First-principles data

[HSE06 (partly with r²SCAN force constants) + T-matrix and Boltzmann transport] indium gallium zinc oxide (R3m), silicon on the gallium site (SiGa), ordered structure, charge state +1, phonon-carrier scattering neglected, defect concentration 1×10²⁰ cm⁻³, directionally averaged (remark: the same calculation in r2SCAN missed its lab check on dopants that give free carriers; the defect's scattering is probably a little low; the real, disordered material conducts heat much less well; probably a little high, from the phonon mesh): loss of lattice thermal conductivity (LTC) at 300 K = 5.4 %, increase in thermal resistivity at 300 K = 2.3 m K/kW
[PBEsol (partly with r²SCAN force constants) + T-matrix and Boltzmann transport] diamond (carbon), substitutional hydrogen impurity (HC), neutral charge state, spin S = 1/2, off-site relaxation of hydrogen, concentration 1x10^20 cm^-3 (remark: the same calculation in r2SCAN missed its lab check; leaves out scattering by the defect's spin or reorientation; from a small supercell, whose images affect the defect strongly): loss of lattice thermal conductivity (LTC) at 300 K = 78 %, increase in thermal resistivity at 300 K = 1.5 m K/kW
[PBEsol (partly with r²SCAN force constants) + T-matrix and Boltzmann transport] bixbyite In2O3 (Ia-3), interstitial Li, charge +1, no free-carrier scattering, 1e20 defects/cm³ (remark: the same calculation in r2SCAN missed its lab check on dopants that give free carriers; the defect's scattering is probably a little low): loss of lattice thermal conductivity (LTC) at 300 K = 6.1 %, increase in thermal resistivity at 300 K = 5.0 m K/kW
[r²SCAN + T-matrix and Boltzmann transport] 3C-SiC (F-43m), interstitial O, neutral, 1e20 defects/cm³ (remark: this method missed its lab check; rough, as an atom is too loosely held to be harmonic): loss of lattice thermal conductivity (LTC) at 300 K = 49 %, increase in thermal resistivity at 300 K = 1.9 m K/kW
[PBEsol (partly with r²SCAN force constants) + T-matrix and Boltzmann transport] beta-gallium oxide (C2/m), chlorine on the oxygen site (ClO), orientation-averaged, 1×10²⁰ cm⁻³ defects in the +1 charge state, three-coordinate oxygen site bonded to two octahedral gallium atoms, without scattering by free carriers (remark: the same calculation in r2SCAN missed its lab check on dopants that give free carriers; the defect's scattering is probably a little low; probably a little high, from the phonon mesh): loss of lattice thermal conductivity (LTC) at 300 K = 11 %, increase in thermal resistivity at 300 K = 6.9 m K/kW
[HSE06 (partly with r²SCAN force constants) + T-matrix and Boltzmann transport] zinc-blende BP (F-43m), Ga on B's site, neutral, 1e20 defects/cm³ (remark: the same calculation in r2SCAN missed its lab check): loss of lattice thermal conductivity (LTC) at 300 K = 66 %, increase in thermal resistivity at 300 K = 3.7 m K/kW
[PBEsol (partly with r²SCAN force constants) + T-matrix and Boltzmann transport] diamond cubic Si (Fd-3m), interstitial As, charge +1, no free-carrier scattering, 1e20 defects/cm³ (remark: the same calculation in r2SCAN missed its lab check on dopants that give free carriers; from a small supercell, whose images affect the defect strongly): loss of lattice thermal conductivity (LTC) at 300 K = 59 %, increase in thermal resistivity at 300 K = 11 m K/kW
[r²SCAN + T-matrix and Boltzmann transport] gallium arsenide, interstitial oxygen atom (Oᵢ), charge q = 0, n_def = 1×10²⁰ cm⁻³ (remark: this method missed its lab check; rough, as an atom is too loosely held to be harmonic; its structure depends on the supercell's size): loss of lattice thermal conductivity (LTC) at 300 K = 30 %, increase in thermal resistivity at 300 K = 9.9 m K/kW
[PBEsol (partly with r²SCAN force constants) + T-matrix and Boltzmann transport] boron nitride (F-43m), carbon on the nitrogen site (CN), charge state -1, free-carrier scattering neglected, defect concentration 1 × 10²⁰ cm⁻³ (remark: the same calculation in r2SCAN missed its lab check on dopants that give free carriers; the defect's scattering is probably a little low): loss of lattice thermal conductivity (LTC) at 300 K = 1.9 %, increase in thermal resistivity at 300 K = 0.023 m K/kW
[r²SCAN + T-matrix and Boltzmann transport] magnesium oxide, interstitial nitrogen atom (Nᵢ), charge state -1, free-carrier scattering neglected, defect concentration 1 × 10²⁰ cm⁻³ (remark: this method missed its lab check on dopants that give free carriers; the defect's scattering is probably a little low; rough, as an atom is too loosely held to be harmonic): loss of lattice thermal conductivity (LTC) at 300 K = 35 %, increase in thermal resistivity at 300 K = 9.9 m K/kW
[r²SCAN + T-matrix and Boltzmann transport] wurtzite GaN (P63mc), Bi on Ga's site, neutral, 1e20 defects/cm³, averaged over directions (remark: this method missed its lab check): loss of lattice thermal conductivity (LTC) at 300 K = 67 %, increase in thermal resistivity at 300 K = 8.4 m K/kW
[r²SCAN + T-matrix and Boltzmann transport] zinc-blende AlAs (F-43m), interstitial H, charge -1, no free-carrier scattering, 1e20 defects/cm³ (remark: this method missed its lab check on dopants that give free carriers; the defect's scattering is probably a little low): loss of lattice thermal conductivity (LTC) at 300 K = 56 %, increase in thermal resistivity at 300 K = 13 m K/kW
[PBEsol (partly with r²SCAN force constants) + T-matrix and Boltzmann transport] α-alumina (R-3c), cadmium on the aluminum site (CdAl), charge state -1, free-carrier scattering neglected, defect concentration 1 × 10²⁰ cm⁻³, directionally averaged (remark: the same calculation in r2SCAN missed its lab check on dopants that give free carriers; the defect's scattering is probably a little low; may not be converged in the phonon mesh): loss of lattice thermal conductivity (LTC) at 300 K = 28 %, increase in thermal resistivity at 300 K = 11 m K/kW
[PBEsol (partly with r²SCAN force constants) + T-matrix and Boltzmann transport] zinc-blende GeSi, bromine on the germanium site (BrGe), ordered structure, +1 charge state, defect concentration 1×10²⁰ cm⁻³, electron-phonon scattering neglected (remark: the same calculation in r2SCAN missed its lab check on dopants that give free carriers; rough, as its electronic state depends on the k-points; the real, disordered material conducts heat much less well): loss of lattice thermal conductivity (LTC) at 300 K = 69 %, increase in thermal resistivity at 300 K = 21 m K/kW
[HSE06 (partly with r²SCAN force constants) + T-matrix and Boltzmann transport] wurtzite AlN (P63mc), interstitial O, charge -2, no free-carrier scattering, 1e20 defects/cm³, averaged over directions (remark: the same calculation in r2SCAN missed its lab check on dopants that give free carriers; the defect's scattering is probably a little low): loss of lattice thermal conductivity (LTC) at 300 K = 65 %, increase in thermal resistivity at 300 K = 5.5 m K/kW